DFT results

Task: estimate the r²SCAN+rVV10 result for a free-standing (100) slab of polar orthorhombic (Pca21) Hf₀.₅Zr₀.₅O₂ with 6 cation layers (polar axis c, Hf and Zr in alternate planes, 1×2 cell, bare, doped with 1 La for Hf and 1 interstitial H per 51 Å² cell, dopants in the second cation layer at the face with the lower vacuum level before doping) (remark: not checked against measurements; includes a move of the H to the surface).
Answer: layer-resolved mean bond-vector change on doping, cation layer 1 from the higher-E_vac face of the pristine film 0.00 Å, layer-resolved mean bond-vector change on doping, cation layer 2 from the higher-E_vac face of the pristine film 0.01 Å, layer-resolved mean bond-vector change on doping, cation layer 3 from the higher-E_vac face of the pristine film 0.02 Å, layer-resolved mean bond-vector change on doping, cation layer 4 from the higher-E_vac face of the pristine film 0.08 Å, layer-resolved mean bond-vector change on doping, cation layer 5 from the higher-E_vac face of the pristine film 0.22 Å and layer-resolved mean bond-vector change on doping, cation layer 6 from the higher-E_vac face of the pristine film 0.24 Å

Q: What does ωB97M-V//ωB97X-D3(BJ) give for Cu(iPr-amd)(g) + AlI₃(g) → CuI(g) + Al(iPr-amd)I2(g) (iPr-amd: N,N'-diisopropylacetamidinate) (remark: not checked against measurements)?
A: The ΔH_rxn at 298 K is -203.2 kJ/mol, the reaction Gibbs energy ΔrG at 100 °C and 1 bar is -193.7 kJ/mol, the reaction Gibbs energy ΔrG at 200 °C and 1 bar is -190.7 kJ/mol, the reaction Gibbs energy ΔrG at 300 °C and 1 bar is -187.6 kJ/mol and the reaction Gibbs energy ΔrG at 400 °C and 1 bar is -184.4 kJ/mol.

Q: What does PBEsol on HSE06 geometries give for an Ir_In center in cubic indium(III) oxide (charge +2, spin 1, on the In site with 6 O at a mean 2.18 Å, about Ci symmetry, nucleus: Ir with 6 O at 1.90 to 2.02 Å, part of the defect and with the most spin)?
A: The net unpaired spin inside the atomic Voronoi polyhedron is 1.040 electrons.

Q: What does r²SCAN ΔSCF give for a Ga atom (neighbours O at 1.82, 1.86 and 1.93 Å; H at 1.55 Å; nearest metal Ga at 3.20 Å; 1.55 Å from the defect) at an O vacancy with one H 3.9 Å away (charge -1; as H on metal; the missing O was bonded to 2 Ga and 1 Zn; the metals nearest to the vacant site are Zn at 1.2 Å, Ga at 1.8 Å, Ga at 2.2 Å, Zn at 3.1 Å and Zn at 3.6 Å) in amorphous In-Ga-Zn oxide (In:Ga:Zn = 1:3:2) (remark: not checked against measurements; a learned potential made the glass; metals trap two of the electrons, and in HSE06 such forms are almost never as stable as charge +1; includes a lasting rearrangement of the glass; without the cell's charged background, about 0.2 eV higher per unit of positive charge)?
A: The Ga 2p chemical shift in binding energy, referenced to the average of all Ga sites in the defect-free film is -0.38 eV.

Q: What does LAK on r²SCAN geometries give for a Ga atom (bonded to 4 O; 3.89 Å from the defect) at an O vacancy (charge 0; the missing O was bonded to 4 Zn; nearest metals Zn at 1.7 Å, Zn at 1.8 Å, Zn at 2.0 Å, Zn at 3.1 Å and Zn at 3.3 Å) in a-GaZnO (Ga:Zn = 1:2) (remark: such values missed their lab check; a learned potential made the glass)?
A: The ⁷¹Ga quadrupolar coupling constant C_Q is 19.9 MHz.

Q: What does r²SCAN on r²SCAN+rVV10 geometries give for a C atom (bonded to 2 H, O and C; one of 4 alike) of intact adsorbed Si(OEt)4 on GaAs(110) (clean surface) (surface concentration Γ = 0.74 nm⁻²)?
A: The ground-state Bader charge of C is 0.42 e and the range of initial-state C 1s core-level shifts among like atoms (max − min) is 0.31 eV.

Task: estimate the BEEF-vdW on rescaled rev-vdW-DF2 geometries result for the H_Rh substitutional defect 0.8 Å beneath the Si-terminated MnP-type RhSi(011) surface (axis setting b < a < c, H sits beside the vacancy centre, formation of the vacancy included) (remark: the same calculation in rev-vdW-DF2 missed its lab check on pure metals; metastable, as the impurity lies lower away from the site).
Answer: substitutional formation energy of H on the Rh site relative to ½ H₂(g) and bulk Rh 2.42 eV and impurity segregation energy, E(this site) − E(same site type 3.3 Å deep) -0.62 eV

Task: estimate the r²SCAN-D4/SMD//B3LYP-D4 result for the transformation of In(NH₂)₂(NH₃)(NHIn(NH₂)₂(NH₃)) into In(OH)(NH₂)₂(NH₃) and In(NH₂)₃(NH₃) by reaction with H₂O under aqueous conditions (solutes in molecular (undissociated) form, 1 M in pure water, implicit solvation only) (remark: checked against only a few measurements).
Answer: Gibbs free energy of reaction at 25 °C -24.8 kJ/mol